{"formula": "polar orthorhombic (Pca21) HfO2 with Gd on 12.5% of the cation sites and F on 6.25% of the anion sites", "case": "stress-free, one quasi-random Hf28Gd4O60F4 cell", "xc": "HSE", "remark": "not checked against measurements; 4f levels left out", "theoretical band gap (counting any defect levels) [eV]": 6.05}
{"formula": "polar orthorhombic (Pca21) HfO2 with Al on 6.25% of the cation sites and Nb on 6.25% of the cation sites", "case": "clamped to the polar phase's (001) plane at +2% biaxial strain, in its own lowest orientation, one quasi-random Hf28Al2Nb2O64 cell", "xc": "HSE06 on r2SCAN+rVV10 geometries", "remark": "not checked against measurements", "theoretical band gap (counting any defect levels) [eV]": 4.76}
{"formula": "ZnO (wurtzite), Be content 8.33% of cation sites", "case": "(0001) film at -3% biaxial strain, one quasi-random Zn44Be4O48 cell, lowest unconstrained path found for polarization reversal in 48 formula units", "xc": "HSE06 on r2SCAN+rVV10 geometries", "theoretical band gap (at the transition state) [eV]": 2.76}
{"formula": "rock salt AlN with Mg on 37.5% of the cation sites and W on 12.5% of the cation sites", "case": "stress-free, one quasi-random Al24Mg18W6N48 cell", "xc": "HSE06 on r2SCAN+rVV10 geometries", "remark": "this method missed its lab check", "theoretical band gap (counting any defect levels) [eV]": 1.78}
{"formula": "NaCl-type AlN with silicon substituting for 4.17% of the cations and carbon for 4.17% of the anions", "case": "stress-free, one quasi-random Al46Si2C2N46 cell", "xc": "LDA", "remark": "the same calculation in HSE06 missed its lab check", "theoretical band gap (counting any defect levels) [eV]": 3.73}
{"formula": "anatase TiO2 with 1 Mg for Ti and 1 W for Ti in 16 formula units", "case": "lowest arrangement found, stress-free, space group Pmm2", "xc": "GGA-PBEsol", "remark": "not checked against measurements", "theoretical band gap [eV]": 2.19}
{"formula": "Hf0.5Zr0.5O2 (Pca2₁) doped with Sn at 6.25% of the cation sublattice", "case": "(001) film at +2% biaxial strain, one quasi-random Hf15Zr15Sn2O64 cell, uniform polarization reversal with the polar and spacer layers swapping roles", "xc": "HSE06 on r2SCAN+rVV10 geometries", "theoretical band gap (at the transition state) [eV]": 5.60}
{"formula": "GaN (wurtzite), In content 16.7% of cation sites", "case": "(0001) film at +2% biaxial strain, one quasi-random Ga40In8N48 cell, lowest unconstrained path found for polarization reversal in 48 formula units", "xc": "HSE06 on r2SCAN+rVV10 geometries", "theoretical band gap (at the transition state) [eV]": 2.37}
{"formula": "Zn-Sn co-doped wurtzite GaN with 12.5% Zn and 12.5% Sn on the cation sites", "case": "stress-free, one quasi-random Ga36Zn6Sn6N48 cell, uniform polarization reversal through the layered hexagonal structure", "xc": "HSE06 on r2SCAN+rVV10 geometries", "theoretical band gap (at the transition state) [eV]": 1.69}
{"formula": "gadolinium-doped HfO2, antipolar orthorhombic phase (Pbca), 6.25% of cation sites doped, 1.56% of oxygen sites vacant as compensation", "case": "clamped to the polar phase's (111) plane at +1% biaxial strain, in its own lowest orientation, one quasi-random Hf30Gd2O63 cell", "xc": "HSE06 on r2SCAN+rVV10 geometries", "remark": "not checked against measurements; 4f levels left out", "theoretical band gap (counting any defect levels) [eV]": 5.62}
{"formula": "a bilayer of ZrSSe (Se-Zr-S from the bottom) on ZrS2 in AbC BaC stacking", "case": "sites lettered from the bottom, anions in capitals, strained to a common lattice", "xc": "optB86b-vdW", "remark": "not checked against measurements", "theoretical band gap [eV]": 0.43}
{"formula": "Ca-Ti co-doped wurtzite AlN with 8.33% Ca and 8.33% Ti on the cation sites", "case": "(0001) film at -3% biaxial strain, one quasi-random Al40Ca4Ti4N48 cell, lowest unconstrained path found for polarization reversal in 48 formula units", "xc": "HSE06 on r2SCAN+rVV10 geometries", "theoretical band gap (at the transition state) [eV]": 3.06}
{"formula": "polar orthorhombic HfO2 (space group Pca2_1) with 3.12% of the cations replaced by Ba and 3.12% by W", "case": "stress-free, one quasi-random Hf30BaWO64 cell, uniform polarization reversal with the polar and spacer layers swapping roles", "xc": "HSE06 on r2SCAN+rVV10 geometries", "theoretical band gap (at the transition state) [eV]": 4.28}
{"formula": "charge-compensated Al-doped HfO2, space group Pbcn (No. 60), 12.5% cation-site doping, 3.12% of O sites vacant", "case": "clamped to the polar phase's (001) plane at -2% biaxial strain, in its own lowest orientation, one quasi-random Hf28Al4O62 cell", "xc": "HSE06 on r2SCAN+rVV10 geometries", "remark": "not checked against measurements", "theoretical band gap (counting any defect levels) [eV]": 5.69}
{"formula": "brookite TiO2 with 2 In for Ti and 1 O vacancy in 16 formula units", "case": "lowest arrangement found, stress-free, space group P1", "xc": "HSE06 on r2SCAN+rVV10 geometries", "remark": "not checked against measurements; the brookite cell's phonons weren't tested", "theoretical band gap [eV]": 4.16}
{"formula": "Hf0.5Zr0.5O2:Y (Pca2₁, 12.5% cation-site substitution, 3.12% of O sites vacant for charge balance)", "case": "(001) film at 0% biaxial strain, one quasi-random Hf14Zr14Y4O62 cell", "xc": "HSE06 on r2SCAN+rVV10 geometries", "remark": "not checked against measurements", "theoretical band gap (counting any defect levels) [eV]": 5.33}
{"formula": "antipolar o-HfO2 (Pbca) with 6.25% of cation sites occupied by Sc and 6.25% by V", "case": "stress-free, one quasi-random Hf28Sc2V2O64 cell", "xc": "LDA", "remark": "not checked against measurements", "theoretical band gap (counting any defect levels) [eV]": 1.75}
{"formula": "polar orthorhombic (Pca21) HfO2 with Sr on 3.12% of the cation sites and W on 3.12% of the cation sites", "case": "stress-free, one quasi-random Hf30SrWO64 cell, uniform polarization reversal with the polar and spacer layers swapping roles", "xc": "HSE06 on r2SCAN+rVV10 geometries", "remark": "another path to the same state is lower", "theoretical band gap (at the transition state) [eV]": 4.38}
{"formula": "B3 (zinc blende) Al0.67Sc0.33N substitutionally doped with 2.08 cation% Hf and 2.08 anion% C", "case": "stress-free, one quasi-random Al31Sc16HfCN47 cell", "xc": "r2SCAN+rVV10", "remark": "the same calculation in HSE06 missed its lab check", "theoretical band gap (counting any defect levels) [eV]": 2.47}
{"formula": "P21/c Hf0.5Zr0.5O2 with 12.5% of the cations replaced by Cr, charge-balanced by O vacancies at 3.12% site concentration", "case": "stress-free, one quasi-random Hf14Zr14Cr4O62 cell", "xc": "HSE06 on r2SCAN+rVV10 geometries", "remark": "not checked against measurements", "theoretical band gap (counting any defect levels) [eV]": 3.88}
{"formula": "ZrO2:Gd (Pca2₁, 12.5% cation-site substitution, 3.12% of O sites vacant for charge balance)", "case": "clamped to the polar phase's (001) plane at 0% biaxial strain, in its own lowest orientation, one quasi-random Zr28Gd4O62 cell", "xc": "HSE06 on r2SCAN+rVV10 geometries", "remark": "not checked against measurements; 4f levels left out", "theoretical band gap (counting any defect levels) [eV]": 5.01}
{"formula": "rutile TiO2 with 1 Lu for Ti and 1 Ta for Ti in 16 formula units", "case": "lowest arrangement found, stress-free, space group Cm", "xc": "LDA", "remark": "not checked against measurements; the rutile cell can't hold a distortion that may lower it; 4f levels left out", "theoretical band gap [eV]": 1.79}
{"formula": "Al-P co-doped m-HfO2 (P21/c), 3.12 cat% Al and 3.12 cat% P", "case": "stress-free, one quasi-random Hf30AlPO64 cell", "xc": "HSE", "remark": "not checked against measurements", "theoretical band gap (counting any defect levels) [eV]": 5.83}
{"formula": "Ca5Hf4O13", "sg": "#36", "xc": "HSE06 on r2SCAN+rVV10 geometries", "theoretical band gap [eV]": 6.22}
{"formula": "polar orthorhombic (Pca21) Hf0.75Zr0.25O2 with Sc on 12.5% of the cation sites and compensating vacancies on 3.12% of the O sites", "case": "stress-free, one quasi-random Hf21Zr7Sc4O62 cell", "xc": "HSE", "remark": "not checked against measurements", "theoretical band gap (counting any defect levels) [eV]": 5.43}
{"formula": "polar orthorhombic (Pca21) Hf0.5Zr0.5O2", "case": "(011) film at -3% biaxial strain, one quasi-random Hf16Zr16O64 cell, uniform polarization reversal with oxygen crossing the cation planes, through Pbcm", "xc": "HSE06 on r2SCAN+rVV10 geometries", "theoretical band gap (at the transition state) [eV]": 5.60}
{"formula": "polar orthorhombic Hf0.5Zr0.5O2 (space group Pca2_1) with 3.12% of the cations replaced by Si and 3.12% by Ce", "case": "stress-free, one quasi-random Hf15Zr15SiCeO64 cell, uniform polarization reversal through the tetragonal structure", "xc": "HSE06 on r2SCAN+rVV10 geometries", "remark": "the tetragonal structure is distorted", "theoretical band gap (at the transition state) [eV]": 3.98}
{"formula": "bilayer of HfSSe (S-Hf-Se from the bottom) on HfSSe (Se-Hf-S from the bottom) in AcB AcB stacking", "case": "sites lettered from the bottom, anions in capitals", "xc": "LDA", "remark": "not checked against measurements", "theoretical band gap [eV]": 0.41}
{"formula": "layered hexagonal (held flat) ZnO with Cd on 25% of the cation sites", "case": "clamped to the wurtzite phase's (0001) plane at +2% biaxial strain, one quasi-random Zn36Cd12O48 cell", "xc": "GGA-PBEsol", "remark": "the same calculation in HSE06 missed its lab check", "theoretical band gap (counting any defect levels) [eV]": 0.51}
{"formula": "polar orthorhombic HfO2 (space group Pca2_1) with 12.5% of the cations replaced by Y and 6.25% by Mo", "case": "stress-free, one quasi-random Hf26Y4Mo2O64 cell, uniform polarization reversal with oxygen crossing the cation planes, through Pbcm", "xc": "HSE06 on r2SCAN+rVV10 geometries", "theoretical band gap (at the transition state) [eV]": 2.38}
{"formula": "Sr-Ta co-doped m-Hf0.5Zr0.5O2 (P21/c), 6.25 cat% Sr and 12.5 cat% Ta", "case": "stress-free, one quasi-random Hf13Zr13Ta4Sr2O64 cell", "xc": "HSE", "remark": "not checked against measurements", "theoretical band gap (counting any defect levels) [eV]": 5.15}
{"formula": "(Mg, Si) co-doped layered hexagonal Al0.75Sc0.25N with 2.08% Mg and 2.08% Si on the cation sites, layers held flat", "case": "stress-free, one quasi-random Al34Sc12SiMgN48 cell", "xc": "HSE06 on r2SCAN+rVV10 geometries", "remark": "this method missed its lab check", "theoretical band gap (counting any defect levels) [eV]": 3.16}